Calculated properties

Crystal; Space group; Case; Functional; Remark; Result
non-crystalline Ga-Zn oxide of metal composition Ga:Zn = 2:1; -; "Ga atom (bonded to 4 O; 3.01 Å from the defect) at interstitial H (charge -1; as H on metal; nearest metals Zn at 1.7 Å, Ga at 1.7 Å, Ga at 2.8 Å, Ga at 3.0 Å and Ga at 3.4 Å)"; HSE06 on r2SCAN geometries; "such values missed their lab check; a learned potential made the glass; usually not the lowest form at this charge; the sign means little, as η is near 1"; ⁷¹Ga C_Q 8.7 MHz
amorphous HfO2 surface carrying 6.7 × 10¹⁴ OH/cm²; -; "band of the O-H stretch of OH bonded to two Hf (the higher in wavenumber of 2 such; one mode per cell) at the reacting site before the step O-H* + O-HfCl3* → (O)2HfCl2* + HCl (earlier: HfCl4 binds at O-H and loses Cl as HCl), cell covering 1.2 square nanometres"; PBEsol; "not checked against measurements; one small patch, and a learned potential made the glass"; IR intensity per cell from the dynamic dipole normal to the surface 20 km/mol
octafluorocyclobutane adsorbed on bare wurtzite ZnO(10-10); -; not dissociated, surface concentration 0.75E14 cm-2; ωB97M-V//r2SCAN+rVV10; not checked against measurements; E_ads (negative for stable adsorption) -0.58 eV
interstitial carbon at the coincidence interface joining Si-terminated CoSi2(111) and N-terminated WC-type TaN(0001); -; 0.86 nm² of interface per solute atom, surface cell ratio 7:12, relative rotation 10.9°, residual TaN strain -2.2% / -2.2%; PBEsol; "not checked against measurements; an idealized interface, with no sites tried inside the TaN; it's nearly two separate defects in one place; a lower structure may exist; the clean interface may be only metastable"; segregation energy from its most stable form, which pushes one Co off its site into an interstice, in bulk CoSi2 (negative if bound) (most stable site) -2.25 eV
Al3Ru2; I4/mmm; V_Ru–S complex, S coordinated by 4 Ru and 5 Al, one Al displaced from its site onto the Ru sublattice, vacancy formation energy included, S from H2S with H2 as by-product, removed Ru referenced to elemental Ru; r2SCAN+rVV10 on rescaled r2SCAN geometries; not checked against measurements; "dissolution energy neglecting zero-point vibrations 1.63 eV; ΔE_sol (with r2SCAN ZPE correction) 1.56 eV"
gas-phase formation of In(PH2)F2 and HF from InF3 and PH3 by protonolysis; -; -; transition-state theory with Eckart tunneling on ωB97M-V//ωB97X-D3(BJ); this method missed its lab check on rates; "log10 P_rxn (per collision, T = 100 °C, high-pressure limit) -5.6; log10 P_rxn (per collision, T = 200 °C, high-pressure limit) -5.3; log10 P_rxn (per collision, T = 300 °C, high-pressure limit) -5.0; log10 P_rxn (per collision, T = 400 °C, high-pressure limit) -4.8"
(001)-oriented polar orthorhombic HfO2 (space group Pca2_1) between short-circuited titanium-terminated TiN(111) electrodes; -; 8 cation planes thick, rock-salt TiN strained to fit the film, abrupt single-domain model, polarization counted from cubic fluorite, with 1/2 O added for each outermost cation at its top interface, polarized away from the top interface; RPBE on r2SCAN+rVV10 geometries; "not checked against measurements; includes any change in the interface's reconstruction"; O insertion energy at the stoichiometric interface (μO from O2 at 0 K, no correction applied) -4.86 eV per O added
single W adatom on bare Si0.5Ge0.5(100), with buckled dimers (p(2×2)); -; including reactive configurations with the surface; rev-vdW-DF2; "the same calculation in r2SCAN+rVV10 missed its lab check; may include a change of the surface itself; it reacts with the surface, and a lower structure may well be missing"; adatom binding energy Eb, free-atom reference (positive = bound) 5.85 eV
gaseous SnCl4(NHMe2); -; name: tetrachloro(dimethylamine)tin; G0W0@ωB97X-D3(BJ)//ωB97X-D3(BJ); not checked against measurements; "electron binding energy of occupied level 14, numbered downward from the highest with degenerate levels taken together 18.4 eV; electron binding energy of occupied level 15, numbered downward from the highest with degenerate levels taken together 22.6 eV; electron binding energy of occupied level 16, numbered downward from the highest with degenerate levels taken together 24.1 eV; electron binding energy of occupied level 17, numbered downward from the highest with degenerate levels taken together 24.2 eV; electron binding energy of occupied level 18, numbered downward from the highest with degenerate levels taken together 24.8 eV; electron binding energy of occupied level 19, numbered downward from the highest with degenerate levels taken together 25.4 eV"
ferroelectric lithium tantalate; R3c; Ce_Li defect; DD-RSH-CAM; "a further charge may be stable; not checked against measurements"; "highest thermodynamically stable charge state 3 e; lowest stable net charge 0.00 e"
OH adsorbed on the MeCp-precovered Ir(211) surface (1.6 MeCp/nm²); -; 1.82 nm² of surface per periodic cell; rev-vdW-DF2; "this method missed its lab check on clean surfaces; the clean surface's cell may differ in width"; coverage-induced change in adsorption energy from the clean surface (positive if weaker) 0.06 eV
In-Ga-Zn oxide (amorphous, 1:4:1 metal atomic ratio); -; "Zn atom (bonded to 4 O; 2.73 Å from the defect) at an O vacancy holding one H (charge +1; as H on metal; the missing O was bonded to 2 Ga; nearest metals Ga at 1.8 Å, Ga at 2.4 Å, Zn at 2.7 Å, Ga at 2.9 Å and Zn at 3.0 Å)"; r2SCAN; "not checked against measurements; a learned potential made the glass; without the cell's charged background, about 0.2 eV higher per unit of positive charge; with the core hole its sign may differ"; "Zn 1s binding energy shift in the initial-state approximation, relative to the Zn mean in the pristine film 0.47 eV; initial-state Zn 1s core-level binding energy shift relative to the same atom in the defect-free structure 0.20 eV"